First-principles data

## Ca2ScInO (space group P4/mmm)
r²SCAN results
EFG V_zz (O): 2.49 ×10²¹ V/m²
O-site field-gradient asymmetry parameter: 0.00
magnitude of the O quadrupole coupling constant: 1.54 MHz
highest ν_NQR(O): 0.462 MHz

## K2Cu2Te5 (space group Cmcm)
r2SCAN+rVV10 results
EFG V_zz (K): 0.44 ×10²¹ V/m²
K-site field-gradient asymmetry parameter: 0.33
magnitude of the K quadrupole coupling constant: 0.645 MHz
highest ν_NQR(K): 0.328 MHz
EFG V_zz (Cu): 4.85 ×10²¹ V/m²
Cu-site field-gradient asymmetry parameter: 0.41